Simulation summary

Formula  Symmetry  Method  Result
monoclinic YCd₂SrTe₄  No. 10  BEEF-vdW  mean density of states in a window of roughly ±0.2 eV centred on EF 0.504 states/eV per atom
orthorhombic Zr₃SiP  No. 63  PBEsol  mean density of states in a window of roughly ±0.2 eV centred on EF 0.683 states/eV per atom; Voigt–Reuss–Hill shear modulus 44.29 GPa; Hill Young's modulus EH 118.8 GPa; Poisson's ratio νH in the Hill approximation 0.342; vL (polycrystal) 5.656 km s⁻¹; isotropic aggregate VS 2.773 km s⁻¹